Calculated properties

* Sn₃MnLi₂O₈ in R3̄m, (101̄1) facet: r2SCAN+U VBM depth below vacuum 4.89 eV
* NiO in P63/mmc, (21-30) surface: r2SCAN+U specific surface energy 1.79 J/m²